Simulation summary

the reaction PH* → H* + P* on Si-terminated hexagonal MoSi2(10-11) by r2SCAN+rVV10//rev-vdW-DF2 (remark: the same calculation in rev-vdW-DF2 missed its lab check; the top lies below the separated reactants or products) -> activation barrier from the adsorbed reactant -0.04 eV
bare RuAl(110), Mo atom (bonded to 6 C, and to 2 Al of the surface) of intact adsorbed Mo(CO)6, coverage 1.00 per nm² by r2SCAN ΔSCF on r2SCAN+rVV10 geometries (remark: not checked against measurements; at best metastable, as a reacted form is lower; less sure for a transition metal in a compound) -> core-level Mo 3d5/2 binding-energy shift (relative to Mo bonded to 6 C in gaseous hexacarbonylmolybdenum, after adding the adsorbate-free surface's work function) -2.38 eV, initial-state part of the Mo 3d5/2 shift (relative to Mo bonded to 6 C in gaseous hexacarbonylmolybdenum, after adding the adsorbate-free surface's work function) 0.10 eV, final-state (screening) part of the Mo 3d5/2 shift (relative to Mo bonded to 6 C in gaseous hexacarbonylmolybdenum, after adding the adsorbate-free surface's work function) -2.48 eV
amorphous InGaZnO$_{4}$ generated with a cooling rate of 270 K/ps, O atom (neighbours Ga at 1.91 Å (which has 4 O), Zn at 1.94 Å (3 O), Zn at 2.02 Å (3 O), Zn at 2.21 Å (6 O); 3.03 Å from the defect) at an O vacancy (charge 0; the missing O was bonded to 1 In, 1 Ga and 2 Zn; nearest metals Ga at 1.5 Å, In at 1.9 Å, Zn at 2.2 Å, Zn at 2.5 Å and In at 3.5 Å), 1 eV smearing, energy calibration from the experimental ZnO peak position by r2SCAN with a full core hole (remark: not checked against measurements; a learned potential made the glass) -> peak cross-section of the O K-edge absorption (1st of 3 peaks) 0.90 Mb, peak cross-section of the O K-edge absorption (2nd of 3 peaks) 0.92 Mb, peak cross-section of the O K-edge absorption (3rd of 3 peaks) 1.26 Mb
monoclinic hafnium(IV) oxide (P2$_{1}$/c, No. 14), Ag$_\text{i}$, total magnetization (μB): 0 for q = +1, 1 for q = 0 by HISS (remark: one charge is never the lowest (negative U); the host also self-traps holes; such values missed their lab check) -> emission width at 0 K (hole capture at charge 0) 0.54 eV
the Σ5 (210)[001] symmetric tilt grain boundary in fcc Cu, pulled along its normal at 0 K with the lateral lattice held, 30-site bicrystal 3.6 Å across at its narrowest with boundaries 12 Å apart, 520 eV cutoff, strain counted from the clean bicrystal's length, tension positive by RPBE (remark: not fully relaxed) -> normal stress (at 18.75% strain) 10.4 GPa, normal stress (at 19.5% strain) 9.7 GPa, normal stress (at 21% strain) 10.0 GPa
N on O's site in amorphous In-Zn oxide (In:Zn = 2:1), at an O site originally bonded to In at 2.13 Å, In at 2.17 Å, In at 2.18 Å, In at 2.24 Å by HISS (remark: a learned potential made the glass; not checked against measurements, and a related check on crystals missed; a single hole may be bound too weakly; one site in one model) -> transition level below conduction band (+1/0) 0.36 eV, transition level below conduction band (0/-1) 0.74 eV, transition level above valence band (+1/0) 2.33 eV, transition level above valence band (0/-1) 1.95 eV
amorphous indium-gallium oxide (1:1 In:Ga), O atom (bonded to 3 In and 1 Ga at 1.88 to 2.36 Å), pristine structure from quench run 3 by r²SCAN (remark: such values missed their lab check; a learned potential made the glass) -> quadrupole coupling C_Q of ¹⁷O -2.16 MHz, field-gradient asymmetry η 0.37
distorted, bare (100) slab of cubic TaN, surface Ta atom (bonded to 5 N, and to Cl of the adsorbate; 0.5 Å below the adsorbate-free surface's top heavy atom) beside reacted HCl (split into Cl (on Ta) and H (on Ta)), adsorbate coverage of 0.65 per nm² by RPBE ΔSCF on r2SCAN+rVV10 geometries (remark: its lab check passed, but had no case like this; the thin slab distorts; the surface is metastable, as it has a lower form; the slab is probably too thin, so it may be 0.4 eV off; its calibration, in a metal, may not carry over; other products may be lower) -> core-level Ta 4f7/2 binding energy (from the Fermi level, calibrated to one measured line) 23.96 eV
gaseous carbon tetrafluoride (CF4), C atom (bonded to 4 F), isolated molecule by r2SCAN+rVV10 -> bond length C-F 1.32 Å
amorphous Al2O3 with 7.2 OH per nm², reaction O-H* + Mo(NtBu)2(NMe2)2 → O-Mo(NtBu)(NHtBu)(NMe2)2* (Mo(NtBu)2(NMe2)2 = bis(tert-butylimido)bis(dimethylamido)molybdenum), 2.22 nm² cell by optB88-vdW//r2SCAN+rVV10 (remark: r2SCAN+rVV10 missed its lab check on barriers; a lower path may exist; a proton moves first, over the path's highest saddle; includes a surface proton's move; one patch of a glass that a learned potential made; the slab has a lower form) -> activation barrier (from the adsorbed state) 0.01 eV
(Mg, O)-codoped zb-GaN (Mg on 4.17% of cation sites, O on 4.17% of anion sites), zero external stress, random alloy modelled by one Ga$_{46}$Mg$_{2}$N$_{46}$O$_{2}$ SQS by r2SCAN+rVV10 -> volume per cation site 22.72 Å³
surface reaction Al(N(CH$_{3}$)$_{2}$)2(ads) + ScBr$_{3}$(ads) → Al(N(CH$_{3}$)$_{2}$)2Br(ads) + ScBr$_{2}$(ads) on Al/Sc-terminated Al$_{3}$Sc(111) by r2SCAN+rVV10//rev-vdW-DF2 (remark: this method puts whole depositions too far uphill) -> reaction energy (each species adsorbed separately) 0.69 eV
H-Si(110) surface with each top Si atom singly terminated, etch step (*Si)(*SiH)2Si(OH) + H2O(g) + H2O(g) → (*Si)(*SiH)Si(OH)2 + *SiH2 + H2O(g) (H2O breaking the Si-Si chain bond, with a second H2O as the proton's relay), periodic slab with a lateral area of 1.25 nm² by transition-state theory on HSE06-D3(BJ)//r2SCAN+rVV10 with a CCSD(T) cluster correction (remark: r2SCAN+rVV10 missed its lab check on barriers; a lower path may exist) -> log10 of the rate constant of crossing the barrier in s⁻¹ (from the adsorbed state, 25 °C) -31.7, log10 of the rate constant of crossing the barrier in s⁻¹ (from the adsorbed state, 250 °C) -13.4, log10 of the rate constant of crossing the barrier in s⁻¹ (from the adsorbed state, 600 °C) -3.8
a single Mo adatom at a close-packed step, with Mg in every second site of its edge, of Mo(110) by r2SCAN+rVV10 (remark: the adatom is metastable, as it's lower once it enters or rearranges the surface; the slab's magnetism may be an artefact; the added element's arrangement is assumed) -> energy at the step's foot relative to the terrace -0.717 eV
amorphous In-Ga-Zn oxide (In:Ga:Zn = 2:1:1), In atom (bonded to 5 O; 2.95 Å from the defect) at interstitial H (charge -1; as a hydroxyl; nearest metals Zn at 2.1 Å, Zn at 2.3 Å, Ga at 2.3 Å, In at 2.7 Å and In at 3.0 Å) by r²SCAN (remark: not checked against measurements; a learned potential made the glass; it may ionize in a larger cell; metals trap two of the electrons, and in HSE06 such forms are almost never as stable as charge +1; without the cell's charged background, about 0.2 eV higher per unit of positive charge; with the core hole its sign may differ) -> initial-state In 1s binding-energy shift (relative to its element's mean in the defect-free film) -0.28 eV, initial-state In 1s binding-energy shift (relative to the same atom without the defect) -0.07 eV
adsorbed AlClI$_{3}$ on Al/Rh-terminated RhAl(110) by RPBE//rev-vdW-DF2 (remark: the same calculation in rev-vdW-DF2 missed its lab check; some starts fell apart, so it may be short-lived) -> formation energy (against Al(s), HCl(g), HI(g) and H2(g)) -4.88 eV